| Crystal | Symmetry | Case | Theory | Remark | Result |
|---|---|---|---|---|---|
| shorted MIM structure with ruthenium-terminated RuAl(001) plates and a (001)-oriented P4mm PbTiO3 insulator | - | 16 cation planes thick, ending in TiO2 below and PbO above, CsCl-type RuAl strained to fit the film, abrupt single-domain model, at the top electrode | r2SCAN+rVV10 | this method missed its lab check; the electrode is strained by up to 8.0%; carriers spilled into the film in r2SCAN+rVV10, so barriers and fields reflect a pinned band edge, not the interface; includes any change in the interface's bonding | n-type SBH difference between polarization states (away from minus toward the electrode) -0.18 eV; effective charge-screening length l_eff -0.009 angstrom |
| rutile SnO2 | P4_2/mnm | Ca dopant on a Sn site, total magnetic moment 2 μB for q = 0 and 1 μB for q = -1 | DD-r2SCAN | such values missed their lab check | reorganisation energy λ for q = 0, starting at the q = -1 equilibrium geometry 1.22 eV; Huang–Rhys factor on the q = 0 potential energy surface, starting from the q = -1 structure 37; ħΩ (charge 0, 0/-1 configuration coordinate) 28 meV; reorganisation energy λ for q = -1, starting at the q = 0 equilibrium geometry 1.37 eV; Huang–Rhys factor on the q = -1 potential energy surface, starting from the q = 0 structure 38; ħΩ (charge -1, 0/-1 configuration coordinate) 32 meV |